Calculated properties

[DFT-HSE06] CaLaWO4F3 (space group Cc) (remark: relaxed again to a c axis 9% longer than its try's): strongest Raman line above 50 cm⁻¹ in HSE06 = 974 cm⁻¹, scattering efficiency of the strongest Raman line above 50 cm⁻¹ in HSE06 = 71.0 10⁻⁹ per cm and steradian, scattering efficiency of all the Raman lines above 50 cm⁻¹, longitudinal ones aside, in HSE06 = 340.4 10⁻⁹ per cm and steradian, share of the strongest Raman line in the spectrum's area, in HSE06 = 21 %, highest vibration at Γ, without the longitudinal shift, in HSE06 = 974 cm⁻¹
[DFT-HSE06] LaBi3Ge3Se9S3 (space group R3c) (remark: with a line 85% as strong at 94 cm⁻¹): strongest Raman line above 50 cm⁻¹ in HSE06 = 164 cm⁻¹